(111)-oriented half-Heusler NiSbTi surface
functional: the study of adsorption in HSE06 (starting from r2SCAN's structures)
hydrogen adsorption energy calculated with the HSE06 hybrid functional: -1.03 eV
chlorine adsorption energy calculated with the HSE06 hybrid functional: -2.40 eV
ΔΔE_ads(H − Cl) from HSE06 hybrid DFT: 1.37 eV

Sc2CoSi2 (C2/m), (10-1) surface
functional: the study of adsorption in HSE06 (starting from r2SCAN's structures)
hydrogen adsorption energy calculated with the HSE06 hybrid functional: -1.155 eV

(31-1)-oriented Ga2SZr4 surface (C2/m)
functional: the study of adsorption in HSE06 (starting from r2SCAN's structures)
hydrogen adsorption energy calculated with the HSE06 hybrid functional: -1.35 eV

(10-12)-oriented BaO4Sn3 surface (P-62c)
functional: the study of adsorption in HSE06 (starting from r2SCAN+rVV10's structures)
hydrogen adsorption energy calculated with the HSE06 hybrid functional: -0.03 eV